DFT results

We ran r2SCAN meta-GGA on a Zn atom (bonded to 4 O; 2.93 Å from the defect) at an O vacancy holding two H (charge 0; as two H on metals; the missing O was bonded to 1 In and 2 Ga; nearest metals Ga at 1.6 Å, In at 2.2 Å, Ga at 2.5 Å, Zn at 2.9 Å and Ga at 3.6 Å) in low-density amorphous InGaZnO4 (5.53 g/cm³) (remark: not checked against measurements; a learned potential made the glass; with the core hole its sign may differ) and found that its Zn 1s binding energy shift in the initial-state approximation, relative to the Zn mean in the pristine film is -0.19 eV and its Zn 1s binding energy shift in the initial-state approximation, relative to the same atom without the defect is -0.11 eV.
When Os(Si) in quartz (silicon dioxide) (space group P3221, trigonal) (charge +1, spin 1/2, about C2 symmetry, nucleus: Os with 4 O at 1.80 to 1.83 Å, part of the defect and with the most spin) is calculated with HSE06 hybrid DFT, the integrated spin magnetization in the atom's Voronoi volume is 0.634 electrons, the integrated s spin density inside the atomic PAW sphere is 0.023 electrons, the p contribution to the site's PAW-sphere spin magnetisation is 0.003 electrons, the d-orbital spin population in the atom's PAW sphere is 0.656 electrons and the atomic f spin population ρf (PAW sphere) is -0.007 electrons.
When HI adsorbed on Ru(0001) is calculated with r2SCAN+rVV10//rev-vdW-DF2 (remark: the same calculation in rev-vdW-DF2 missed its lab check; some starts fell apart, so it may be short-lived), the binding energy to the surface (negative if bound) is -0.90 eV.
We ran HSE06 hybrid DFT on La on Hf's site in monoclinic HfO2 (space group P21/c) (charge +2, spin 3/2, about C1 symmetry, nucleus: O with 3 Hf at 2.09 to 2.24 Å and 1 O at 2.31 Å, 5.25 Å from the atom with the most spin) (remark: a lower, rearranged state exists) and found that its a_iso(¹⁷O) is -18.0 MHz, its ¹⁷O anisotropic HFCC A_aniso (A∥ = A_iso + 2A_aniso) is -22.0 MHz, its e²qQ/h for ¹⁷O is -6.73 MHz, its EFG asymmetry parameter η is 0.25, its integrated spin magnetization in the atom's Voronoi volume is 0.413 electrons and its integrated s spin density inside the atomic PAW sphere is 0.010 electrons.
We ran RPBE//r2SCAN+rVV10 on the reaction P(SiH3)3(g) + Cl* → P(SiH3)2* + SiH3Cl(g) (exchange with a surface group; the two bonds swap partners) at a surface Si atom on Cl-terminated Si(111) (periodic cell with a 1.15 nm² cross section) (remark: not checked against measurements) and found that its Ea (from the adsorbed state) is 4.31 eV, its transition-state energy relative to the separated reactants is 4.47 eV, its backward activation energy from the adsorbed product complex is 3.04 eV and its overall activation energy (maximum energy increase from any state to any later state, including desorption) is 4.47 eV.